DFT results

* ZrIn3 (I4/mmm, No. 139), (001) plane strained biaxially by +1.2%: hybrid DFT (HSE06) density of states within about 0.2 eV of the Fermi energy 0.323 states/eV per atom, average Fermi velocity 7.231 10⁵ m/s, strain energy 3.616 meV per atom, mean biaxial stress (tension positive) 2.263 GPa